Relaxed structures from a DFT study of Sn on Ga's site at the Ga core of the 90° Shockley partial in GaAs (F-43m)

They can include metastable forms and reference structures, such as a clean host or a free molecule. Learned potentials proposed many of the starting structures, and made any amorphous part.

The defect in the dipole's cell (As288Ga287Sn, charge -1, net moment 2 μB), relaxed in r2SCAN:
576
Lattice="19.6274 -19.6999 0.0151 21.968 19.6999 -0.0305 0 0 16.0337" pbc="T T T"
As 20.435 -16.83 0.041
Ga 22.719 -15.999 0.032
As 15.678 -13.541 0.032
As 22.621 -13.542 0.02
Ga 17.995 -12.72 0.029
Ga 24.899 -12.682 0.007
As 10.981 -10.262 0.034
As 17.966 -10.256 0.019
As 24.87 -10.242 0.001
Ga 13.312 -9.428 0.012
Ga 20.284 -9.439 0.012
As 20.319 -6.979 0.007
Ga 15.699 -6.155 0.008
Ga 22.636 -6.154 -0.002
Ga 29.484 -6.22 0.001
Ga 8.594 -6.126 0.028
As 36.207 -3.755 0.016
As 8.5 -3.666 0.031
As 15.829 -3.692 0
Ga 3.813 -2.871 0.036
Ga 18.191 -2.874 -0.001
As 18.544 -0.427 -0.001
As 38.211 -0.431 0.011
Ga 35.872 0.344 0.021
As 35.443 2.81 0.03
As 7.624 2.879 -0.006
As 21.15 2.877 -0.01
Ga 37.747 3.694 0.021
Ga 16.69 3.774 -0.005
As 30.608 6.094 0.022
As 16.716 6.204 -0.003
As 23.589 6.164 -0.006
Ga 32.947 6.943 0.016
Ga 19.014 7.01 -0.006
Ga 25.923 6.971 -0.002
As 25.951 9.433 0.002
As 19.023 9.453 0.001
Ga 14.429 10.228 0.014
Ga 21.325 10.27 -0.002
Ga 28.278 10.253 0.013
As 14.398 12.661 0.048
As 21.282 12.721 0.003
As 28.247 12.719 0.004
Ga 16.676 13.507 0.001
Ga 23.585 13.541 0.002
As 23.48 15.993 0.004
Ga 18.838 16.811 0.006
Ga 31.81 -3.005 0.129
As 3.475 -0.419 0.111
Ga 1.139 0.413 0.068
Ga 7.878 0.397 0.069
Ga 30.61 3.601 0.053
Sn 13.812 0.584 0.223
As 32.29 -0.654 0.509
Ga 11.404 0.615 1.452
As 12.232 -3.58 1.868
As 28.736 -0.477 1.913
As 34.669 -0.517 1.95
Ga 24.334 0.423 1.919
As 10.959 2.982 1.909
Ga 8.698 7.021 1.949
As 16.98 -16.827 2.047
Ga 19.279 -15.995 2.043
As 19.168 -13.539 2.03
As 26.044 -13.504 1.996
Ga 14.468 -12.758 2.037
Ga 21.47 -12.72 2.022
As 14.464 -10.27 2.024
As 21.435 -10.264 2.014
As 28.305 -10.252 1.985
Ga 30.615 -9.494 1.993
Ga 9.819 -9.401 2.041
Ga 16.797 -9.443 2.025
Ga 23.734 -9.436 2.008
As 30.607 -7.073 1.991
As 16.837 -6.972 2.026
As 23.76 -6.984 2.002
As 9.825 -6.905 2.029
Ga 19.173 -6.158 2.013
Ga 26.065 -6.176 1.991
Ga 12.173 -6.07 1.956
As 5.028 -3.676 2.047
As 19.302 -3.695 2.014
As 26.153 -3.722 1.982
Ga 14.675 -2.859 1.995
Ga 21.642 -2.858 1.993
Ga 28.458 -2.933 1.979
Ga 35.105 -2.912 2.032
As 21.973 -0.41 1.979
Ga 17.537 0.433 2.027
Ga 39.283 0.414 2.024
As 4.24 2.87 2.021
As 17.728 2.885 2.007
As 24.645 2.87 1.977
Ga 34.172 3.541 2.035
Ga 20.039 3.713 1.999
Ga 27.026 3.657 1.981
Ga 6.488 3.758 1.976
Ga 13.214 3.848 1.996
As 27.096 6.131 1.994
As 34.104 6.055 2.015
As 20.132 6.166 2
As 13.268 6.259 2
Ga 29.447 6.933 2.033
Ga 15.579 7.002 2.006
Ga 22.446 6.992 2
As 15.58 9.433 2.014
As 22.475 9.448 2.005
As 29.465 9.424 2.017
Ga 17.87 10.262 2.007
Ga 24.792 10.269 2.006
As 17.825 12.706 2.011
As 24.763 12.729 2.009
Ga 20.113 13.532 2.007
Ga 27.08 13.563 2.014
As 20.002 15.98 2.007
Ga 22.282 16.814 2.004
As 21.977 19.271 2.017
Ga 32.888 -6.257 2.087
Ga 7.343 -2.796 2.079
As 15.259 -0.447 2.132
Ga 4.657 0.423 2.098
As 31.716 2.742 2.098
As 32.859 -3.834 2.155
As 7.04 -0.341 2.226
Ga 31.02 0.349 2.297
As 11.762 -0.382 3.692
Ga 11.169 -2.784 3.931
Ga 27.642 0.389 3.893
Ga 35.817 0.383 3.95
As 9.845 6.248 3.946
As 20.438 -16.829 4.046
Ga 22.725 -15.998 4.042
As 15.681 -13.546 4.037
As 22.616 -13.547 4.027
Ga 17.998 -12.724 4.032
Ga 24.904 -12.721 4.016
As 10.981 -10.27 4.038
As 17.97 -10.263 4.025
As 24.862 -10.276 4.009
Ga 27.156 -9.474 3.994
Ga 13.302 -9.4 4.019
Ga 20.285 -9.444 4.018
As 20.321 -6.986 4.012
As 27.154 -7.043 3.994
As 13.321 -6.907 3.996
Ga 29.464 -6.325 3.992
Ga 22.634 -6.156 4.003
Ga 15.678 -6.127 4.03
Ga 8.671 -6.015 4.041
As 29.46 -3.915 3.966
As 15.78 -3.657 4.044
As 22.75 -3.701 3.995
As 36.224 -3.741 4.04
As 8.691 -3.504 4.047
Ga 3.783 -2.88 4.04
Ga 18.162 -2.852 4.015
Ga 25.065 -2.878 3.982
As 3.45 -0.425 4.044
As 25.337 -0.426 3.965
As 38.182 -0.428 4.02
Ga 1.128 0.414 4.034
Ga 20.876 0.426 4.014
As 28.156 2.816 4.008
As 35.437 2.836 4.034
As 14.293 2.881 3.963
As 21.162 2.876 3.998
As 7.571 2.999 4.005
Ga 16.591 3.703 4.006
Ga 23.5 3.703 3.987
Ga 37.752 3.692 4.014
Ga 9.842 3.823 3.96
As 16.684 6.153 4.008
As 23.602 6.164 3.997
Ga 32.946 6.931 4.02
Ga 12.135 7.036 4.006
Ga 18.986 6.979 4.004
Ga 25.937 6.982 3.997
As 19.009 9.429 4.008
As 12.13 9.456 4.002
As 25.974 9.453 4.004
Ga 14.439 10.219 4.024
Ga 21.31 10.258 4.009
Ga 28.306 10.292 4.014
As 21.269 12.71 4.012
As 28.306 12.778 4.011
Ga 16.683 13.517 4.023
Ga 23.571 13.532 4.01
As 23.457 15.985 4.01
Ga 18.854 16.819 4.016
As 18.525 -0.405 4.074
Ga 14.057 0.416 4.071
Ga 30.589 3.59 4.095
As 30.601 6.084 4.06
As 14.417 12.643 4.052
Ga 31.683 -3.041 4.16
Ga 8.072 0.612 4.31
As 31.174 -0.637 4.612
Ga 10.299 0.611 5.363
As 28.886 -0.628 5.726
As 10.946 2.931 5.92
As 19.162 -13.544 6.04
As 26.042 -13.503 6.033
Ga 14.507 -12.713 6.039
Ga 21.465 -12.726 6.033
As 21.428 -10.269 6.024
As 28.306 -10.254 5.999
As 14.483 -10.241 6.021
Ga 30.608 -9.47 6.021
Ga 9.82 -9.405 6.042
Ga 16.813 -9.434 6.027
Ga 23.728 -9.444 6.011
As 16.851 -6.972 6.019
As 23.75 -6.995 6.008
As 30.6 -7.048 6.02
As 9.826 -6.91 6.042
Ga 19.182 -6.156 6.015
Ga 26.056 -6.2 6
Ga 12.171 -6.063 6.02
As 26.124 -3.755 5.99
As 5.001 -3.704 6.033
As 19.31 -3.699 6.007
As 12.225 -3.571 6.019
Ga 28.428 -3.025 5.952
Ga 21.647 -2.865 6.002
Ga 35.069 -2.903 6.032
Ga 7.302 -2.815 6.034
As 21.977 -0.418 6.009
As 34.806 -0.445 5.992
Ga 24.295 0.435 5.984
Ga 39.299 0.416 6.021
As 4.232 2.875 6.034
As 17.701 2.871 6.01
As 24.626 2.88 5.998
Ga 13.232 3.731 5.978
Ga 20.022 3.697 5.999
Ga 26.992 3.69 5.986
Ga 6.491 3.758 6.035
As 34.156 6.143 6.028
As 13.261 6.175 5.989
As 20.126 6.155 6.006
As 27.084 6.154 6.008
Ga 8.703 7.012 5.969
Ga 15.558 6.98 6.013
Ga 22.442 6.979 6.001
Ga 29.433 6.959 6.04
As 15.573 9.418 6.027
As 22.471 9.436 6.009
As 29.46 9.44 6.025
Ga 17.866 10.248 6.014
Ga 24.788 10.254 6.009
As 17.829 12.691 6.02
As 24.753 12.712 6.011
Ga 20.114 13.535 6.018
Ga 27.067 13.541 6.01
As 20.01 15.986 6.022
Ga 22.291 16.822 6.02
As 22.018 19.283 6.027
As 16.966 -16.828 6.056
Ga 19.27 -16.002 6.051
Ga 32.897 -6.267 6.066
As 32.857 -3.846 6.116
Ga 14.633 -2.787 6.062
As 6.755 -0.403 6.111
Ga 4.474 0.412 6.079
Ga 17.327 0.427 6.069
As 31.913 2.82 6.106
Ga 34.249 3.674 6.051
As 14.932 -0.334 6.206
Ga 32.507 0.418 6.346
As 10.197 -0.39 7.657
Ga 27.897 0.403 7.848
Ga 10.809 -2.779 7.926
As 25.495 -0.424 7.916
Ga 9.869 3.782 7.938
Ga 22.719 -15.999 8.049
As 15.678 -13.541 8.049
As 22.621 -13.543 8.037
Ga 17.996 -12.721 8.046
Ga 24.899 -12.682 8.025
As 17.967 -10.258 8.036
As 24.869 -10.242 8.018
Ga 13.312 -9.425 8.029
Ga 20.284 -9.439 8.029
Ga 27.171 -9.443 8.002
As 20.319 -6.979 8.023
As 27.182 -7.004 8.006
As 13.351 -6.948 8.002
Ga 22.636 -6.154 8.015
Ga 29.484 -6.218 8.018
Ga 8.594 -6.122 8.046
Ga 15.698 -6.147 8.023
As 29.52 -3.782 7.995
As 36.207 -3.754 8.033
As 8.503 -3.664 8.049
As 15.827 -3.688 8.014
As 22.759 -3.695 8.007
Ga 18.186 -2.868 8.015
Ga 25.081 -2.864 7.991
As 18.533 -0.423 8.011
As 38.211 -0.431 8.027
Ga 35.872 0.344 8.038
Ga 20.855 0.427 7.994
As 28.196 2.846 7.963
As 35.443 2.81 8.046
As 7.631 2.881 8.012
As 21.146 2.875 8.006
As 14.365 3.006 8.006
Ga 23.483 3.708 8.001
Ga 37.747 3.694 8.037
Ga 16.646 3.765 8.012
As 30.608 6.094 8.039
As 9.841 6.213 7.964
As 16.714 6.198 8.015
As 23.588 6.163 8.01
Ga 32.947 6.944 8.033
Ga 12.138 6.995 7.989
Ga 19.008 7.006 8.011
Ga 25.922 6.971 8.015
As 12.134 9.422 7.994
As 25.951 9.433 8.019
As 19.023 9.45 8.018
Ga 14.429 10.229 8.031
Ga 21.324 10.269 8.015
Ga 28.278 10.254 8.03
As 21.282 12.72 8.02
As 28.247 12.72 8.021
Ga 16.676 13.507 8.018
Ga 23.585 13.541 8.019
As 23.48 15.994 8.021
Ga 18.838 16.811 8.023
As 20.435 -16.83 8.058
As 10.982 -10.261 8.051
Ga 31.81 -3.005 8.146
Ga 3.813 -2.871 8.054
As 3.476 -0.418 8.128
Ga 1.141 0.413 8.085
Ga 7.907 0.4 8.093
Ga 30.61 3.602 8.07
As 14.398 12.662 8.065
Ga 13.882 0.626 8.286
As 32.29 -0.654 8.526
Ga 11.641 0.618 9.328
As 12.238 -3.57 9.878
As 28.736 -0.477 9.93
Ga 24.335 0.423 9.933
As 10.973 2.939 9.919
As 19.168 -13.54 10.047
As 26.046 -13.505 10.013
Ga 21.47 -12.72 10.039
As 14.464 -10.27 10.04
As 21.434 -10.263 10.031
As 28.306 -10.253 10.001
Ga 30.615 -9.492 10.007
Ga 16.797 -9.444 10.04
Ga 23.734 -9.435 10.025
As 30.606 -7.071 10.007
As 16.838 -6.974 10.038
As 23.76 -6.984 10.019
As 9.828 -6.902 10.045
Ga 19.173 -6.157 10.029
Ga 26.065 -6.175 10.008
Ga 12.175 -6.057 9.971
As 19.303 -3.695 10.027
As 26.152 -3.722 9.999
Ga 21.641 -2.858 10.008
Ga 28.458 -2.933 9.996
Ga 35.105 -2.912 10.049
Ga 14.677 -2.814 9.994
As 34.669 -0.517 9.967
As 21.976 -0.411 9.988
Ga 17.504 0.421 10.037
Ga 39.282 0.415 10.04
As 4.241 2.87 10.038
As 17.723 2.877 10.013
As 24.645 2.871 9.992
Ga 20.028 3.71 10.013
Ga 27.026 3.657 9.998
Ga 6.49 3.755 9.99
Ga 13.212 3.835 9.977
As 27.096 6.131 10.011
As 34.104 6.055 10.031
As 13.274 6.25 10.012
As 20.131 6.164 10.015
Ga 29.447 6.935 10.049
Ga 8.701 7.019 9.964
Ga 15.577 7.003 10.018
Ga 22.444 6.991 10.016
As 15.581 9.434 10.03
As 22.475 9.447 10.021
As 29.466 9.425 10.033
Ga 17.87 10.263 10.023
Ga 24.792 10.269 10.023
As 17.825 12.706 10.028
As 24.763 12.729 10.026
Ga 20.113 13.533 10.024
Ga 27.081 13.564 10.031
As 20.002 15.98 10.024
Ga 22.282 16.814 10.021
As 21.976 19.271 10.033
As 16.98 -16.827 10.063
Ga 19.278 -15.995 10.06
Ga 14.468 -12.758 10.054
Ga 9.819 -9.397 10.057
Ga 32.888 -6.256 10.104
As 5.029 -3.675 10.064
Ga 7.345 -2.795 10.097
As 15.217 -0.404 10.057
Ga 4.662 0.423 10.113
As 31.716 2.743 10.115
Ga 34.172 3.541 10.052
As 32.859 -3.834 10.171
As 7.045 -0.34 10.241
Ga 31.02 0.349 10.314
As 11.749 -0.357 11.661
Ga 11.183 -2.752 11.935
Ga 27.642 0.389 11.91
Ga 9.856 3.81 11.945
As 22.616 -13.547 12.044
Ga 17.997 -12.723 12.049
Ga 24.904 -12.721 12.03
As 17.969 -10.262 12.041
As 24.862 -10.276 12.026
Ga 27.156 -9.474 12.01
Ga 13.302 -9.398 12.035
Ga 20.285 -9.444 12.034
As 20.321 -6.986 12.028
As 27.153 -7.043 12.011
As 13.321 -6.904 12.01
Ga 29.463 -6.325 12.008
Ga 22.633 -6.156 12.02
Ga 15.678 -6.127 12.038
As 29.46 -3.915 11.983
As 15.782 -3.659 12.035
As 22.749 -3.7 12.011
Ga 18.164 -2.856 12.03
Ga 25.065 -2.877 11.999
As 25.336 -0.426 11.981
As 38.182 -0.428 12.037
Ga 1.127 0.414 12.049
Ga 14.045 0.412 12.015
Ga 20.887 0.426 12.023
Ga 35.817 0.383 11.966
As 28.156 2.816 12.024
As 14.292 2.88 11.965
As 21.164 2.877 12.01
As 7.577 2.999 12.02
Ga 16.588 3.701 12.005
Ga 23.501 3.704 12.002
Ga 37.752 3.692 12.031
As 9.848 6.239 11.959
As 16.685 6.152 12.02
As 23.603 6.165 12.012
Ga 32.946 6.931 12.036
Ga 12.133 7.039 12.006
Ga 18.987 6.979 12.018
Ga 25.938 6.982 12.013
As 19.009 9.429 12.024
As 12.129 9.458 12.015
As 25.974 9.453 12.02
Ga 14.439 10.22 12.039
Ga 21.311 10.258 12.025
Ga 28.307 10.294 12.03
As 21.269 12.71 12.029
As 28.308 12.78 12.027
Ga 16.683 13.518 12.039
Ga 23.571 13.532 12.027
As 23.457 15.984 12.027
Ga 18.854 16.819 12.033
As 20.438 -16.829 12.063
Ga 22.725 -15.998 12.057
As 15.681 -13.546 12.054
As 10.981 -10.27 12.054
Ga 8.673 -6.01 12.056
As 36.224 -3.741 12.057
As 8.701 -3.499 12.062
Ga 3.783 -2.881 12.055
As 3.449 -0.425 12.057
As 18.54 -0.411 12.068
As 35.437 2.836 12.05
Ga 30.589 3.59 12.112
As 30.601 6.085 12.076
As 14.417 12.644 12.068
Ga 31.683 -3.041 12.177
Ga 8.067 0.612 12.326
As 31.173 -0.636 12.629
Ga 10.309 0.619 13.355
As 28.885 -0.628 13.743
As 10.945 2.936 13.932
Ga 13.219 3.758 13.949
As 26.042 -13.503 14.048
Ga 21.465 -12.726 14.05
As 21.428 -10.269 14.041
As 28.306 -10.256 14.014
As 14.483 -10.241 14.037
Ga 30.608 -9.471 14.035
Ga 16.812 -9.433 14.043
Ga 23.728 -9.444 14.028
As 16.85 -6.97 14.032
As 23.75 -6.994 14.025
As 30.6 -7.048 14.037
Ga 19.182 -6.158 14.032
Ga 26.055 -6.2 14.016
Ga 12.17 -6.065 14.034
As 26.123 -3.755 14.007
As 5 -3.706 14.049
As 19.311 -3.7 14.023
As 12.219 -3.57 14.03
Ga 28.428 -3.025 13.969
Ga 21.648 -2.865 14.019
Ga 35.069 -2.903 14.049
Ga 7.303 -2.82 14.043
As 21.978 -0.417 14.024
As 34.806 -0.445 14.008
Ga 24.297 0.436 14.001
Ga 39.299 0.416 14.038
As 4.232 2.875 14.05
As 17.711 2.882 14.014
As 24.627 2.88 14.014
Ga 20.035 3.702 14.013
Ga 26.993 3.69 14.003
Ga 6.491 3.758 14.045
As 34.156 6.144 14.044
As 13.259 6.195 13.997
As 20.129 6.159 14.021
As 27.085 6.154 14.024
Ga 8.703 7.01 13.977
Ga 15.562 6.983 14.022
Ga 22.445 6.981 14.017
As 15.574 9.42 14.043
As 22.472 9.437 14.025
As 29.46 9.441 14.041
Ga 17.868 10.249 14.029
Ga 24.789 10.254 14.025
As 17.83 12.692 14.036
As 24.753 12.713 14.027
Ga 20.115 13.536 14.035
Ga 27.067 13.54 14.025
As 20.01 15.986 14.038
Ga 22.291 16.823 14.037
As 22.018 19.283 14.043
As 16.966 -16.828 14.073
Ga 19.269 -16.002 14.068
As 19.162 -13.544 14.057
Ga 14.507 -12.713 14.055
Ga 9.82 -9.405 14.058
As 9.826 -6.91 14.057
Ga 32.897 -6.268 14.082
As 32.857 -3.846 14.133
Ga 14.636 -2.842 14.063
As 6.746 -0.408 14.119
As 15.019 -0.387 14.101
Ga 4.467 0.412 14.093
Ga 17.4 0.439 14.069
As 31.913 2.82 14.123
Ga 34.249 3.674 14.068
Ga 29.434 6.959 14.057
Ga 32.507 0.418 14.362
As 10.172 -0.399 15.671
Ga 10.81 -2.792 15.949
As 25.493 -0.423 15.935
Ga 27.896 0.403 15.866
Ga 9.855 3.789 15.937
Ga 27.171 -9.443 16.018
As 27.183 -7.004 16.023
As 13.351 -6.95 16.018
As 29.521 -3.783 16.012
As 22.758 -3.694 16.025
Ga 25.081 -2.864 16.008
Ga 20.867 0.428 16.014
As 28.196 2.846 15.98
As 14.368 3.112 16.012
Ga 23.487 3.709 16.018
As 9.838 6.217 15.98
Ga 12.134 6.997 16.004
As 12.133 9.423 16.011
